Calculated properties

The (110) surface of Mg2Pd3Zn (P4/mmm) (6.3 Å film) was studied in GGA-PBEsol, where its surface formation energy equals 1.39 J/m2. Within HSE, a BeZnTe$_{2}$(010) slab (Pna2$_{1}$) (16.5 Å thick layer) is found to have a surface formation energy of 0.30 J/m2. The (0001) surface of MnNi3 (P63/mmc) (8.1 Å film) was studied in HISS (remark: doubtful: it includes the strain energy of another functional's geometry), where its surface formation energy equals 1.04 J/m2. Within GGA-PBEsol, a Sc$_{3}$RhGa$_{2}$(110) slab (P4/mmm) (7.0 Å thick layer) is found to have a surface formation energy of 1.49 J/m2. Within HSE, a Rh$_{3}$In(001) slab (Pmmn) (9.5 Å thick layer) (remark: doubtful: it includes the strain energy of another functional's geometry) is found to have a surface formation energy of 1.75 J/m2. Within r²SCAN, a LaNi$_{2}$BiAs(100) slab (P4/nmm) (6.6 Å thick layer) (remark: doubtful: the cells may differ in a second way, such as a distortion that only some of them made, so their differences needn't come from the stated change) is found to have a surface formation energy of 0.91 J/m2. Within r²SCAN, the (001) surface of HfGe (Fm-3m) (21.5 Å film) is found to have a surface formation energy of 1.01 J/m2. Within GGA-PBEsol, a CeSI(001) slab (Pbca) (11.1 Å thick layer) is found to have a surface formation energy of 0.65 J/m2. a ZrF$_{4}$(001) slab (P2$_{1}$/c) (7.7 Å thick layer) was studied in HSE, where its surface formation energy equals 0.49 J/m2. a Zr$_{5}$NbC$_{5}$(100) slab (C2/m) (9.8 Å thick layer) was studied in HSE (remark: doubtful: it includes the strain energy of another functional's geometry), where its surface formation energy equals 3.77 J/m2. a BaAlSiF(100) slab (P4/nmm) (16.8 Å thick layer) was studied in DFT-LDA (remark: doubtful: it includes the strain energy of another functional's geometry), where its surface formation energy equals 0.79 J/m2. a Tl$_{2}$SeBr$_{6}$(101) slab (I4/m) (11.8 Å thick layer) was studied in GAM (remark: doubtful: it includes the strain energy of another functional's geometry), where its surface formation energy equals 0.06 J/m2. a PdAuSn(110) slab (I4mm) (10.0 Å thick layer) was studied in GGA-PBEsol, where its surface formation energy equals 0.64 J/m2. Within BLYP, an Ir$_{3}$Rh(100) slab (I4/mmm) (3.8 Å thick layer) (remark: doubtful: it includes the strain energy of another functional's geometry) is found to have a surface formation energy of 2.27 J/m2. The (110) surface of ZrMoO4 (I41/amd) (3.5 Å film) was studied in PBEsol+SOC (remark: doubtful: it includes the strain energy of another functional's geometry), where its surface formation energy equals 1.06 J/m2. Within r²SCAN, a NiB(001) slab (Pnma) (11.8 Å thick layer) is found to have a surface formation energy of 2.02 J/m2. a CoNiZnGe(110) slab (F$\bar{4}$3m) (6.0 Å thick layer) was studied in r²SCAN, where its surface formation energy equals 1.35 J/m2. a ScHfNi(001) slab (Pnma) (7.6 Å thick layer) was studied in PET-OMat-S (machine-learned potential), where its surface formation energy equals 1.51 J/m2. Within r²SCAN, a HfZrAsP(11$\bar{2}$0) slab (P$\bar{3}$m1) (9.2 Å thick layer) is found to have a surface formation energy of 1.76 J/m2. Within r²SCAN, a WPt$_{4}$Cu$_{3}$(100) slab (I4/mmm) (5.8 Å thick layer) is found to have a surface formation energy of 2.26 J/m2. Within HSEsol, the (010) surface of Ca6AgGa5 (Cmmm) (7.7 Å film) (remark: doubtful: it includes the strain energy of another functional's geometry) is found to have a surface formation energy of 0.88 J/m2. The (10-10) surface of ZrCu2Sn (P63/mmc) (7.4 Å film) was studied in MACE-MPA-0 (machine-learned potential), where its surface formation energy equals 1.43 J/m2. Within SCAN+rVV10, a TaNb$_{2}$W$_{2}$Mo(010) slab (Amm2) (9.0 Å thick layer) (remark: doubtful: it includes the strain energy of another functional's geometry) is found to have a surface formation energy of 3.11 J/m2. Within PET-OMat-S (machine-learned potential), the (010) surface of Pb5SnTe6 (C2/m) (13.6 Å film) is found to have a surface formation energy of 0.20 J/m2. a Ca$_{2}$Mg$_{3}$Au$_{2}$Ga(010) slab (Cm) (8.7 Å thick layer) was studied in r²SCAN, where its surface formation energy equals 0.93 J/m2. Within DFT-LDA, a Ca$_{4}$SnP(101) slab (P4/mmm) (4.1 Å thick layer) (remark: doubtful: it includes the strain energy of another functional's geometry) is found to have a surface formation energy of 0.61 J/m2. Within DFT-LDA, a Ca$_{2}$Mg$_{3}$La(110) slab (P4/mmm) (11.0 Å thick layer) (remark: doubtful: it includes the strain energy of another functional's geometry) is found to have a surface formation energy of 0.72 J/m2. Within r²SCAN, a Ti$_{4}$Nb$_{2}$CN$_{5}$(100) slab (C2/m) (13.6 Å thick layer) is found to have a surface formation energy of 2.69 J/m2. Within HSE, a Mg$_{2}$Pd$_{3}$Zn$_{4}$(010) slab (C2/m) (7.8 Å thick layer) (remark: doubtful: it includes the strain energy of another functional's geometry) is found to have a surface formation energy of 1.20 J/m2. The (11-20) surface of Hf2InC (R3m) (8.2 Å film) was studied in SevenNet-0 (machine-learned potential), where its surface formation energy equals 1.77 J/m2. a K$_{4}$BeP$_{2}$(11$\bar{2}$0) slab (R$\bar{3}$m) (8.3 Å thick layer) was studied in r2SCAN+D3(BJ)-ATM, where its surface formation energy equals 0.45 J/m2. Within SevenNet-l3i5 (machine-learned potential), the (0001) surface of In2Te (P-3m1) (16.6 Å film) is found to have a surface formation energy of 0.13 J/m2.